Computed values

Formula; Space group; Case; Functional; Remark; Result
calcium-ferrite-type CaCo2O4; -; -; an optimally tuned hybrid; -; calculated band gap 1.7 eV
In2GeS; I-42d; -; r²SCAN, on the structure from r²SCANh; -; ε∞ (r2SCAN) 12.01
TiNb2C3; C2/m; gap: HSE06, wavelength: 365, period: 100, width: 30, height: 75; Meep, on r²SCAN; -; "WGP extinction ratio at 365 nm 21.3 dB; 365 nm transmittance as a wire-grid polarizer 79 %"
ordered Mg0.2Zn0.8Te; I-4; -; DFT (r2SCAN); -; ε∞ (r2SCAN) 7.13
CuAl5Se8; F-43m; -; DFT (r2SCAN); -; formation energy -0.9 eV per atom
BiIn3S6; P21/m; -; r²SCAN+rVV10; -; formation energy -0.7 eV per atom
CdGaO(BO3); Ccc2; -; r²SCAN with the gap of HSE06, with independent particles; -; "optical constant k of the film at 193 nm 0.27; n_film(193 nm) 1.96"
Ga2SnO4; Ama2; -; r²SCAN, from the elastic constants; -; "vL (polycrystal) 4.25 km/s; S-wave velocity VS of the polycrystalline aggregate 2.17 km/s; elastic Debye temperature 287 K"
L12 Cu3Al; -; -; DFT (r2SCAN); -; atomic volume 12 A^3/atom
Ce6MgS12; R-3; -; r²SCAN+rVV10; -; atomic volume 25 A^3/atom
sodalite-type C4A3; -; -; DFT (r2SCAN); -; static εr 6
manganese gallium oxide; Fd-3m; -; hybrid DFT (HSE06); without scattering by spins; "phonon thermal conductivity along a at room temperature from the BTE with HSE06 force constants 16.38 W/m·K; HSE06-BTE κl ∥ b at room temperature 16.38 W/m·K; HSE06 lattice thermal conductivity κ_lat in the c direction at room temperature from the phonon Boltzmann equation 16.38 W/m·K; orientation-averaged phonon thermal conductivity at room temperature excluding phonon-isotope scattering (BTE with the HSE06 hybrid functional) 16.48 W/m·K; highest principal lattice thermal conductivity at room temperature from the Peierls–Boltzmann equation with the HSE06 hybrid functional 16.38 W/m·K"
Ba2SrUO6; R-3; -; DFT (r2SCAN); -; "volumetric mass density 6.63 g cm⁻³; decomposition energy (negative if stable) 7 meV per atom; E_coh per atom 6.18 eV per atom"
NaLi2La7Fe2O16; Cm; -; DFT (r2SCAN); -; "shear modulus G 72 GPa; elastic modulus (E) 184 GPa"
Ta3Mo5; P4/mmm; -; DFT (r2SCAN); -; calculated band gap 0.0 eV
RbInTe2; I4/mcm; -; hybrid DFT (HSE06); -; "calculated Eg^dir 2.17 eV; calculated band gap with SOC 1.58 eV"